| Crystal | Space group | Theory | Plasma frequency [eV] | Rms Fermi velocity [×10⁵ m/s] | Resistivity times mean free path [×10⁻¹⁶ Ω m²] | Lowest plasma frequency [eV] | Highest plasma frequency [eV] | Resistivity times mean free path along best axis [×10⁻¹⁶ Ω m²] |
|---|---|---|---|---|---|---|---|---|
| rhombohedral rubidium cerium protactinium sulfide Rb₄Ce₃PaS₈ | No. 166 | r²SCAN+rVV10 | 0.82 | 1.31 | 113 | 0.79 | 0.89 | 112 |
| orthorhombic yttrium cobalt nickel germanide Y₂CoNiGe₄ | No. 38 | r2SCAN | 4.47 | 5.55 | 14.2 | 2.68 | 5.30 | 9.98 |
| tetragonal Mg₃TaPd₁₂ intermetallic | No. 123 | r2SCAN | 3.66 | 3.01 | 13.7 | 3.00 | 3.95 | 12.2 |
| Ba2Pd3In4Sn | P-4m2 | r2SCAN | 3.63 | 4.59 | 18.9 | 1.81 | 4.26 | 13.9 |